DFT results

amorphous In-Ga-Zn oxide (In:Ga:Zn = 3:2:1), O atom (bonded to 1 In, 1 Ga and 1 Zn; 3.23 Å from the defect) at interstitial H (charge +1; as a hydroxyl; nearest metals Ga at 2.4 Å, Zn at 2.5 Å, Ga at 3.1 Å, In at 3.2 Å and Zn at 3.7 Å)
functional: LAK on r2SCAN geometries
remark: such values missed their lab check; a learned potential made the glass
¹⁷O QCC (C_Q): -2.97 MHz

Hf0.5Zr0.5O2:(Sc,Ta) in the polar Pca2₁ phase, on 3.12% and 3.12% of cation sites respectively, stress-free, Hf15Zr15ScTaO64 SQS supercell, one configuration
functional: r2SCAN+rVV10
effective coordination number of Ta: 6.6
average bond distance of Ta to its bonded neighbors: 2.045 Å
effective coordination number of O: 3.4
average bond distance of O to its bonded neighbors: 2.133 Å

atomic Cl on the mixed Ni/Si-terminated NiSi(111) surface
functional: optB88-vdW//rev-vdW-DF2
remark: the same calculation in rev-vdW-DF2 missed its lab check on binding energies
harmonic ΔG_ads at 200 °C, 10 Pa: -2.83 eV
harmonic ΔG_ads at 300 °C, 10 Pa: -2.63 eV
harmonic ΔG_ads at 400 °C, 10 Pa: -2.43 eV

H2O2(ad) → 2 OH(ad) on Rh(111) (CH3C precoverage: 6.0 nm⁻²), slab cell with a surface area of 1.01 nm²
functional: optB88-vdW//rev-vdW-DF2
remark: the same calculation in rev-vdW-DF2 missed its lab check on clean surfaces' barriers; the clean surface's value is doubtful
ΔΔE_TS (covered − clean, each vs. gas phase): -0.01 eV

gaseous Mn(OAc), name: (acetato)manganese
functional: CCSD(T)//ωB97X-D3(BJ)
remark: not checked against measurements
vertical ionization potential: 7.34 eV
adiabatic IP: 7.06 eV
EA_v: 0.75 eV
AEA: 0.78 eV
vertical detachment energy of the anion: 1.24 eV

clean W(110) surface, Zr atom (in C8H23N4Zr; bonded to H and 4 N, and to 2 W of the surface) of reacted Zr(NMe2)4 (split into C8H23N4Zr (on W) and H (on W)), surface coverage 0.88 nm⁻²
functional: RPBE ΔSCF on r2SCAN+rVV10 geometries
remark: its lab check passed, but had no case like this; its calibration, in a metal, may not carry over; other products may be lower; less sure for a transition metal in a compound
binding energy Eb of the zirconium 3d5/2 level with respect to the Fermi energy after calibration to one experimental line: 179.96 eV

hexagonal close-packed Ti, Ni substitutional
functional: r²SCAN
remark: the same calculation in PBEsol missed its lab check
trace of the relaxation volume tensor: -8.7 Å^3
slope of the defect formation energy versus biaxial strain in the (001) plane (tensile positive): 65 meV/%
dE_f/dε (uniaxial stress ∥ [100], tensile ε > 0): 20 meV/%

wurtzite Al0.75Sc0.25N with oxygen substituted on 6.25% of anion sites and a compensating cation-vacancy concentration of 2.08% of cation sites, stress-free, one Al35Sc12N45O3 SQS, homogeneous ferroelectric reversal along the path through the layered-hexagonal nonpolar reference
functional: GGA-PBEsol
remark: not checked against measurements
ferroelectric switching barrier: 92.5 meV per formula unit
energy offset of the reversed-polarization state from the starting state, without dopant migration: 9.2 meV per formula unit

amorphous SiO2 with 4.1 OH per nm², reaction [C4H9O3P]H* + Hf(NEtMe)4 → [C4H9O3P]Hf(NEtMe)3* + HNEtMe (Hf(NEtMe)4 = tetrakis(ethylmethylamido)hafnium) at a full inhibitor layer of butylphosphonic acid (bound by BuPO3H2 + OH* → PC4H10O3* + H2O; 3.4 per nm²), 1.45 nm² cell
functional: optB88-vdW//r2SCAN+rVV10
remark: not checked against measurements; a chelated product may be lower; one patch of a glass that a learned potential made; the slab has a lower form
reaction energy to the adsorbed products, relative to the separated reactants: -2.37 eV
reaction energy including product desorption, relative to the separated reactants: -1.83 eV

a-InGaZnO (In:Ga:Zn = 4:1:1), In atom (neighbours O at 2.15, 2.15, 2.20 and 2.48 Å; nearest metal Zn at 2.93 Å; 3.68 Å from the defect) with the most spin in its sphere at an O vacancy holding one H (charge 0; as H on metal; the missing O was bonded to 3 In and 1 Zn; nearest metals Zn at 1.6 Å, In at 2.1 Å, In at 2.2 Å, In at 3.6 Å and In at 3.6 Å)
functional: HSE06 on r2SCAN geometries
remark: a learned potential made the glass; this form is never the stable one in HSE06
site-projected s spin magnetisation (PAW sphere): 0.171 electrons
spin-up minus spin-down p occupancy of the atom's PAW sphere: 0.089 electrons
local d spin magnetization in the PAW sphere: 0.004 electrons

an O dangling bond (backed by two Al) near the interface of amorphous Al2O3 on monolayer MoS2, 1.7 Å into the amorphous Al2O3 from interface 1, Fermi level at the VBM of monolayer MoS2, against H2 molecules
functional: HISS
remark: one site in one model; not checked against measurements
defect formation energy with the hydrogen-passivated site as the starting structure, charge 0: 3.31 eV
defect formation energy with the hydrogen-passivated site as the starting structure, charge -1: 3.59 eV

transition state of the gas-phase ligand exchange NbI5 + SiH3N(CH3)2 → Nb(N(CH3)2)I4 + SiH3I, on the singlet potential energy surface
functional: ωB97X-D3(BJ)
imaginary frequency ν‡ (absolute value): 116 cm^-1
Hirshfeld partial charge summed over the first reactant's atoms: 0.12 e